* clean Mo(110) surface, surface Mo atom (bonded to 10 Mo, and to C of the adsorbate; level with the adsorbate-free surface's top heavy atom) beside the adsorbed product of the step C5H5* → C5H4* + H* (earlier: Cp is adsorbed alone), coverage 0.89 × 10¹⁴ cm⁻²: r2SCAN ΔSCF on r2SCAN+rVV10 geometries (remark: its lab check passed, but had no case like this; the product may have lower forms) binding energy E_b of the molybdenum 3d5/2 level with respect to the Fermi energy after calibration to one experimental line 227.66 eV, molybdenum 3d5/2 core-electron binding energy shift (ΔCEBE) from the same level in the substrate -0.24 eV, initial-state contribution to the Mo 3d5/2 core-level shift relative to the substrate peak -0.10 eV, Mo 3d5/2 final-state shift vs. the substrate line -0.14 eV